Calculated properties

Calculations on monoclinic Cd1 Ge1 O2 [Cm] with r2SCAN+rVV10 yield a hole effective mass (harmonic mean over directions) of 0.811 mₑ.